Simulation summary

amorphous InGaZnO4 quenched at 270 K/ps, In atom (with a share of the trapped electrons; neighbours O at 2.16, 2.19 and 2.19 Å; nearest metal In at 2.85 Å; 2.6 Å from the defect) at interstitial H (charge -1; as a hydroxyl; nearest metals Ga at 2.2 Å, In at 2.6 Å, In at 2.6 Å, Zn at 2.9 Å and In at 3.4 Å)
functional: r2SCAN meta-GGA
remark: such values missed their lab check, which had only other elements; a learned potential made the glass; it may ionize in a larger cell; metals trap two of the electrons, and in HSE06 such forms are almost never as stable as charge +1
quadrupole coupling constant C_Q of ¹¹⁵In: 261 MHz
electric field gradient asymmetry parameter: 0.60

amorphous 3:1:1 indium-gallium-zinc oxide, In atom (neighbours O at 2.09, 2.14, 2.20 and 2.24 Å; H at 1.82 Å; nearest metal Ga at 3.17 Å; 1.82 Å from the defect) at an O vacancy holding two H (charge +2; as one H on metal and a hydroxyl; the missing O was bonded to 3 In; nearest metals In at 1.8 Å, In at 2.5 Å, In at 2.7 Å, Zn at 3.3 Å and In at 3.5 Å)
functional: HSE06 on r2SCAN geometries
remark: such values missed their lab check, which had only other elements; a learned potential made the glass; the sign means little, as η is near 1
quadrupole coupling constant C_Q of ¹¹⁵In: -140 MHz
electric field gradient asymmetry parameter: 0.98

amorphous 2:3:1 indium-gallium-zinc oxide, In atom (bonded to 6 O at 2.09 to 2.37 Å), quenched, defect-free, sample ID 1
functional: r2SCAN with semicore states
remark: such values missed their lab check, which had only other elements; a learned potential made the glass
quadrupole coupling constant C_Q of ¹¹⁵In: 218 MHz

amorphous In-Zn-O with In:Zn = 1:3, In atom (bonded to 6 O at 2.12 to 2.30 Å) (the lower in coupling of 2 such), quenched, defect-free, sample ID 3
functional: r2SCAN meta-GGA
remark: such values missed their lab check, which had only other elements; a learned potential made the glass
quadrupole coupling constant C_Q of ¹¹⁵In: -73 MHz
electric field gradient asymmetry parameter: 0.34

amorphous form of In2O3, In atom (bonded to 5 O; 3.93 Å from the defect) at an O vacancy (charge 0; the missing O was bonded to 4 In; nearest metals In at 1.8 Å, In at 2.0 Å, In at 2.6 Å, In at 3.0 Å and In at 3.7 Å)
functional: HSE06 on r2SCAN geometries
remark: such values missed their lab check, which had only other elements; a learned potential made the glass; it may ionize in a larger cell
quadrupole coupling constant C_Q of ¹¹⁵In: -264 MHz

amorphous In-Ga-O with In:Ga = 1:2, In atom (with a share of the trapped electrons; neighbours O at 2.08, 2.13 and 2.26 Å; nearest metal Ga at 2.59 Å; 3.59 Å from the defect) at interstitial H (charge -1; as a hydroxyl; nearest metals In at 2.6 Å, In at 2.7 Å, Ga at 2.9 Å, Ga at 3.0 Å and Ga at 3.2 Å)
functional: LAK on r2SCAN geometries
remark: such values missed their lab check, which had only other elements; a learned potential made the glass; metals trap two of the electrons, and in HSE06 such forms are almost never as stable as charge +1; includes a lasting rearrangement of the glass
quadrupole coupling constant C_Q of ¹¹⁵In: -436 MHz
electric field gradient asymmetry parameter: 0.37

amorphous In-Ga-O with In:Ga = 3:1, In atom (bonded to 4 O and 1 H; to 5 O without the defect; 1.86 Å from the defect) at an O vacancy holding one H (charge +1; as H on metal; the missing O was bonded to 1 In and 2 Ga; nearest metals Ga at 2.1 Å, In at 2.3 Å, Ga at 2.7 Å, Ga at 3.3 Å and In at 3.5 Å)
functional: HSE06 on r2SCAN geometries
remark: such values missed their lab check, which had only other elements; a learned potential made the glass
quadrupole coupling constant C_Q of ¹¹⁵In: -255 MHz

amorphous 3:2:1 indium-gallium-zinc oxide, In atom (bonded to 5 O; 2.87 Å from the defect) at interstitial H (charge +1; as a hydroxyl; nearest metals Ga at 2.4 Å, In at 2.6 Å, In at 2.9 Å, In at 2.9 Å and In at 3.1 Å)
functional: HSE06 on r2SCAN geometries
remark: such values missed their lab check, which had only other elements; a learned potential made the glass; includes a lasting rearrangement of the glass
quadrupole coupling constant C_Q of ¹¹⁵In: -302 MHz

amorphous 1:1:2 indium-gallium-zinc oxide, In atom (bonded to 6 O; 3.88 Å from the defect) at interstitial H (charge -1; as H on metal; nearest metals Ga at 1.6 Å, Zn at 2.1 Å, Ga at 2.6 Å, Zn at 2.7 Å and Ga at 3.1 Å)
functional: r2SCAN meta-GGA
remark: such values missed their lab check, which had only other elements; a learned potential made the glass; usually not the lowest form at this charge
quadrupole coupling constant C_Q of ¹¹⁵In: 263 MHz
electric field gradient asymmetry parameter: 0.84

amorphous In-Ga-Zn oxide (In:Ga:Zn = 3:1:2), In atom (bonded to 6 O; 3.69 Å from the defect) at interstitial H (charge -1; as H on metal; nearest metals In at 1.8 Å, Zn at 1.8 Å, In at 2.8 Å, Zn at 2.8 Å and Zn at 3.0 Å)
functional: r2SCAN meta-GGA
remark: such values missed their lab check, which had only other elements; a learned potential made the glass; usually not the lowest form at this charge; includes a lasting rearrangement of the glass
quadrupole coupling constant C_Q of ¹¹⁵In: -65 MHz
electric field gradient asymmetry parameter: 0.85

amorphous 5:1:3 indium-gallium-zinc oxide, In atom (bonded to 6 O; 3.91 Å from the defect) at an O vacancy holding two H (charge 0; as two H on metals; the missing O was bonded to 2 In and 1 Zn; nearest metals In at 2.1 Å, In at 2.1 Å, Zn at 2.2 Å, In at 3.2 Å and Zn at 3.2 Å)
functional: r2SCAN meta-GGA
remark: such values missed their lab check, which had only other elements; a learned potential made the glass
quadrupole coupling constant C_Q of ¹¹⁵In: -226 MHz
electric field gradient asymmetry parameter: 0.68

amorphous 4:2:3 indium-gallium-zinc oxide, In atom (with a share of the trapped electrons; neighbours O at 2.11, 2.13, 2.14, 2.22 and 2.39 Å; nearest metal In at 2.99 Å; 2.27 Å from the defect) at an O vacancy (charge 0; the missing O was bonded to 3 In and 1 Zn; nearest metals In at 1.9 Å, In at 2.2 Å, Zn at 2.3 Å, In at 2.3 Å and Zn at 3.2 Å)
functional: r2SCAN meta-GGA
remark: such values missed their lab check, which had only other elements; a learned potential made the glass; it may ionize in a larger cell; the sign means little, as η is near 1
quadrupole coupling constant C_Q of ¹¹⁵In: 99 MHz
electric field gradient asymmetry parameter: 0.92